First-principles data

InSn (C2/m), (010)-oriented surface, 6.7 Å film; r2SCAN; WF: 4.13 eV
orthorhombic GaLiSe2; PBEsol; calculated largest eigenvalue gap in the neighborhood of the Fermi level: 2.121 eV; calculated energy gap between occupied and unoccupied states: 2.121 eV [observed: band gap 3.34 eV (single crystal, 298 K)]
Ga3AlAs2Sb2 (P3m1), (11-20) surface, 4.2 Å film; PBE+D3; CBM depth below vacuum: 3.52 eV
Zn4Mg2SSe5 (P3m1); HSE06; calculated band-gap energy: 2.56 eV